Simulation summary

Ta₄N₅ in I4/m, Fe(Ta); r²SCAN (remark: not checked against measurements); solution energy (against bulk Fe and bulk Ta): 2.30 eV
WC (tungsten carbide) in P6̄m2, Sbᵢ; RPBE on r2SCAN geometries (remark: not checked against measurements; it pushes an atom of C off its site); solution energy (against bulk Sb): 12.64 eV
interstitial Mo in amorphous SrTiO₃, total charge +6, EF halfway between the band edges, sample mean over cells with the metal at each cell's lowest-energy site; DD-PBE0 on r2SCAN geometries (remark: not checked against measurements; a learned potential made the glass); solution energy (against a free Mo atom): -5.64 eV
TiC in Fm-3m, Ta on Ti's site, rich limits set by the pure elements or spontaneous vacancies, ignoring other compounds; optB86b-vdW on r2SCAN geometries (remark: not checked against measurements); solution energy (Ti-rich, Ta from bulk Ta): -1.11 eV; solution energy (C-rich, Ta from bulk Ta): -1.98 eV
interstitial Ni in amorphous Y₂O₃, total charge +1, EF halfway between the band edges, sample mean over cells with the metal at each cell's lowest-energy site; r2SCAN+rVV10 on r2SCAN geometries (remark: not checked against measurements; a learned potential made the glass; the glass settled further in some cells); solution energy (against bulk Ni): 0.80 eV; solution energy (against a free Ni atom): -4.05 eV
MoSi₂ (molybdenum disilicide) in I4/mmm, Hᵢ, H absorbed from H₂ gas into its preferred site, coordinated to 2 Si and 2 Mo; r2SCAN+rVV10 on rescaled r2SCAN geometries (remark: not checked against measurements); solution energy (without zero-point energy): 1.20 eV; solution energy (with zero-point energy from r2SCAN): 1.28 eV
Ta₂C (tantalum hemicarbide) in P3̄m1, Be(Ta); RPBE on r2SCAN geometries (remark: not checked against measurements); solution energy (against bulk Be and bulk Ta): 3.22 eV
MoN (molybdenum mononitride) in Pnma, Brᵢ, minimum-energy configuration, Br_N plus kicked-out N, Br coordination 6 Mo + 8 N, off-lattice host N, μ_Br from HBr (reactant) and H₂ (product); r²SCAN (remark: not checked against measurements; the defect's cell may have distorted, which slightly raises its energy; the small cell strains the interstitial, raising its energy); solution energy (without zero-point energy): 8.48 eV; solution energy (with zero-point energy): 8.50 eV
RhAl (rhodium aluminide) in Pm3̄m, Zn(Al), element-rich limits at μi = μi(pure element) or where a vacancy formation energy reaches zero, other compounds neglected; r²SCAN (remark: not checked against measurements); solution energy (Rh-rich, Zn from bulk Zn): -1.28 eV; solution energy (Al-rich, Zn from bulk Zn): 0.50 eV
Sc_i in a-SiN:H ([H] = 20 at.%), total charge +3, EF halfway between the band edges, sample mean over cells with the metal at each cell's lowest-energy site; r²SCAN (remark: not checked against measurements; the glass is a bond-switching model); solution energy (against bulk Sc): 0.96 eV; solution energy (against a free Sc atom): -3.05 eV
one excess La atom in amorphous Si-rich silicon nitride (SiN) hydrogenated to 13 at.% H, total charge +2, EF halfway between the band edges, sample mean over cells with the metal at each cell's lowest-energy site; r2SCAN+rVV10 on r2SCAN geometries (remark: not checked against measurements; the glass is a bond-switching model; charge or spin leaves the guest in some cells); solution energy (against bulk La): -0.37 eV; solution energy (against a free La atom): -4.59 eV
HfC (hafnium carbide) in Fm3̄m, Agᵢ; r²SCAN (remark: not checked against measurements; it pushes an atom of C off its site); solution energy (against bulk Ag): 8.53 eV